Q: What does r²SCAN give for vanadium disilicide (space group Cmcm)?
A: The E_f is -0.3 eV atom⁻¹.
In the lab, VSi2 (hexagonal, P6222) shows a formation enthalpy of -125.6 kJ/mol.

Q: What does r²SCAN give for yttrium carbodiimide (space group C2/m)?
A: The E_f is -0.9 eV atom⁻¹.